- C2H12F6N2Si (Pnnm): r2SCAN+rVV10 ⟨q_Bader⟩(N) -1.15 e, ⟨q_Bader⟩(H) 0.29 e, ⟨q_Bader⟩(Si) 3.41 e, ⟨q_Bader⟩(C) 0.29 e, ⟨q_Bader⟩(F) -0.87 e